| Crystal | System | Theory | Remark | Number of contacts per unit area between film Ti and electrode Rh atoms [per nm²] | Minimum Ti(film)–Rh(electrode) interatomic distance d_min [angstrom] | ⟨d⟩ of Ti(film)–Rh(electrode) contacts [angstrom] |
|---|---|---|---|---|---|---|
| t-PbZr0.5Ti0.5O3(001) (space group P4mm) between Rh-terminated RhAl(001) electrodes in short circuit | 16 cation planes thick, ending in (Zr,Ti)O2 below and PbO above, ordered alloy, CsCl-type RhAl strained to fit the film, abrupt single-domain model, polarized toward the top interface, at the interface that the polarization points away from | r²SCAN+rVV10 | not checked against measurements; the electrode is strained by up to 5.2% | 12.6 | 3.13 | 3.14 |